Computed values

Ti2AlC [P63/mmc], P migration by the interstitial mechanism, at the highest saddle for diffusion in three dimensions, P next to 3 Ti and 3 Al, host C displaced off the lattice sites by r2SCAN meta-GGA => d_min(P-Ti) 2.18 angstrom, d_min(P-Al) 2.37 angstrom, d(P–nearest occupied ideal Ti site) 1.74 angstrom, d(P–nearest vacant C site) 1.8 angstrom, phosphorus hopping distance 3.14 angstrom